According to HSE06, H at an O vacancy near the interface of HfO2/SiO2 on Si(001) (structural model 2) (1.0 Å deep in a-SiO2 from interface 1 (top (001) surface of Si)) (remark: one site in one model; shallow levels aren't counted) has a preferred charge state for a Fermi level at the Si valence-band edge of 1 e and a stable charge state with the Fermi level at the conduction band minimum of Si of 0.00 e.
At the HSE06 level, a Si vacancy with added H near the interface of Si4O5N2 on Si(001) (1.0 Å into the Si from interface 1) (remark: one site in one model; shallow levels aren't counted; the passivant doesn't stay bonded at the defect; the defect moves or rebonds away from this site) shows a preferred charge state for a Fermi level at the Si valence-band edge of 1 e and a stable charge state with the Fermi level at the conduction band minimum of Si of -1 e.
According to HSE06, a near-interface boron interstitial in SiO2/Si(001) model 2 (0.6 Å into the Si from interface 1, bonded to 2 O + 1 Si at charge +1, bonded to 2 O + 1 Si at charge -1) (remark: one site in one model; shallow levels aren't counted; includes a wider rearrangement of the stack) has a preferred charge state for a Fermi level at the Si valence-band edge of 1 e and a stable charge state with the Fermi level at the conduction band minimum of Si of 0.00 e.
According to HSE06, a Si vacancy near the interface of Hf0.5Zr0.5O2/SiO2 on Si(001) (7.2 Å into the Si from interface 1, the upper (001) face of Si against SiO2, at a site bonded to 4 Si) (remark: one site in one model; shallow levels aren't counted; a nearby site is lower; a lower state of another sort isn't counted; the defect moves or rebonds away from this site) has a preferred charge state for a Fermi level at the Si valence-band edge of 1 e and a stable charge state with the Fermi level at the conduction band minimum of Si of -2 e.
At the r2SCAN level, P on Si's site with added H near the interface of Si3N4 on Si(001) (9.3 Å into the Si from interface 1) (remark: one site in one model; shallow levels aren't counted; the passivant doesn't stay bonded at the defect; its depth differs with its charge) shows a preferred charge state for a Fermi level at the Si valence-band edge of 1 e and a stable charge state with the Fermi level at the conduction band minimum of Si of 0.00 e.
At the HISS level, near-interface H interstitial in HfO2/Si(001) (0.1 Å into the amorphous HfO2 from interface 2, the lower (001) face of Si against HfO2, bonded to 2 Si at charge +1, bonded to 1 Si at charge -1) (remark: one site in one model; shallow levels aren't counted) shows a preferred charge state for a Fermi level at the Si valence-band edge of 1 e and a stable charge state with the Fermi level at the conduction band minimum of Si of -1 e.
According to r2SCAN, near-interface O interstitial in Al2O3/Si(001) (0.5 Å into the amorphous Al2O3 from interface 2, the lower (001) face of Si against Al2O3, bonded to 2 Si at charge 0, bonded to 3 Al at charge -2) (remark: one site in one model; shallow levels aren't counted; includes a wider rearrangement of the stack; the defect moves or rebonds away from this site; its depth differs with its charge) has a preferred charge state for a Fermi level at the Si valence-band edge of 0.00 e and a stable charge state with the Fermi level at the conduction band minimum of Si of -2 e.